Computed values

r2SCAN+rVV10 gives SrAu2SiTe4 (I222) an electron DOS effective mass of 0.34 m₀, a conduction band effective density of states Nc at 300 K of 5e+18 cm⁻³, an energy offset of the second conduction band from the first of 1.61 eV, a mh* of 0.38 m₀, a hole DOS mass mdh of 0.70 m₀ and an effective density of states in the valence band at 300 K of 1.5e+19 cm⁻³.
r2SCAN+rVV10 predicts that SrC18 (P-62m) has a plasma frequency ωp of 4.15 eV, a vF,rms of 7.24 ×10⁵ m/s, a λ × ρ0 of 21.1 ×10⁻¹⁶ Ω m², a ħω_p,min of 0.13 eV, an ωp,max of 5.08 eV and a ρλ along the most favorable axis of 14.1 ×10⁻¹⁶ Ω m².
r²SCAN gives Ni5Zn2Ga (I4/mmm) a width of the photon-energy range with hyperbolic dispersion of 0.00 eV and an interband ε2 averaged over 800–2500 nm of 48.
r2SCAN + SOC gives C2H11N9O8 (Cc) an energy separation of the spin-split valence bands of 0.00 meV and a spin splitting ΔCB of 0.00 meV.